Computed values

With r²SCAN, we obtain for ScNiB2 (Pnma) a DOS at the Fermi level of 0.35 per eV per atom.

Calculations on Ba3Au4Zn2 (C2/m) with r²SCAN yield a DOS at the Fermi level of 0.68 per eV per atom.

With r2SCAN+rVV10, we obtain for AgInSbSe4 (Imma) a DOS at the Fermi level of 0.36 per eV per atom.

With r²SCAN, we obtain for PtAu4Zn5 (P4/mmm) a DOS at the Fermi level of 0.26 per eV per atom.

With r²SCAN, we obtain for Tb4Rh7Sb6 (Im-3m) a DOS at the Fermi level of 0.47 per eV per atom.

With r²SCAN, we obtain for CoPt3Ge4 (Pm) a DOS at the Fermi level of 0.23 per eV per atom.

With r²SCAN, we obtain for Mn3CoAs4 (P2/m) a DOS at the Fermi level of 0.34 per eV per atom.

Calculations on KAgScTe3 (P21/m) with r2SCAN+rVV10 yield a DOS at the Fermi level of 0.30 per eV per atom.

With r2SCAN+rVV10, we obtain for MnCl6F2 (C2/m) a DOS at the Fermi level of 0.39 per eV per atom.

Calculations on Y2FePt4Si3 (P-4m2) with r²SCAN yield a DOS at the Fermi level of 0.34 per eV per atom.

With r²SCAN, we obtain for Ho7Co6Sn23 (P-3m1) a DOS at the Fermi level of 0.26 per eV per atom.

With r²SCAN, we obtain for Y3Zn11 (Immm) a DOS at the Fermi level of 0.41 per eV per atom.